formula  symmetry  case  theory  result
ZnSe  P42/mnm  (110) surface, 12.1 Å film  r2SCAN meta-GGA  average nearest-neighbor distance ⟨dNN⟩ 2.354 Å; extent of the slab's atomic coordinates along the surface normal 11.48 Å; min. internuclear distance 2.255 Å
trigonal ordered VW₀.₅Mo₀.₅Te₄  #156  -  r2SCAN meta-GGA  calculated energy separation between the highest filled and lowest empty states 0.078 eV
(110)-oriented tetragonal MgWRh₂ surface  #123  8.1-Å-thick slab  DFT-LDA  DOS within ~0.2 eV of EF 0.732 states/eV per atom
monoclinic ordered SnS₁.₅Te₀.₅  #12  two-dimensional (2D) nanosheet, 2 monolayers  HSE03  conduction band minimum below the vacuum level 5.16 eV